DFT results

At the PET-OMAD-S (machine-learned potential) level, Cd₄STe₃ (Cm) shows a volume of 31.7 Å³ per atom.

According to optPBE-vdW, the Cu_Ni defect (13-fold site) in Ni₂Pt₃Co₄Fe₃ (Pm) (site fraction 1/6) (remark: doubtful: it includes the strain energy of another functional's geometry) has a substitution energy of 0.24 eV.

At the rev-vdW-DF2 level, SnCu₂Sr (P6₃/mmc) shows a formation energy of -0.19 eV per atom.

At the PBEsol level, Bi₂GaInBa₂ (Pm) shows a volume of 34.3 Å³ per atom.

According to B3LYP, the In_Al⁰ defect (site 2 of 2) in Al₂In₃Sc₃N₈ (P3m1) (32-site supercell) has a calculated widest gap near the Fermi level of 3.119 eV and a calculated gap between filled and empty levels of 3.119 eV.

According to HSE06, the V_N⁰ defect in Mn₂CaNAs (Cmcm) (30 atoms per supercell, pure elements as reference) (remark: doubtful: it includes the strain energy of another functional's geometry) has a formation energy of 2.57 eV.

At the SevenNet-0 (machine-learned potential) level, the C_N⁰ defect (site 2 of 3) in Nb₅HfC₃N₃ (P3m1) (48 atoms per supercell, pure elements as reference) shows a formation energy of 1.08 eV.

At the rev-vdW-DF2 level, the Sn_Sb defect (10-fold site) in Ni₅Sb₂ (P1̄) (site fraction 1/8) (remark: doubtful: it includes the strain energy of another functional's geometry) shows a substitution energy of -0.05 eV.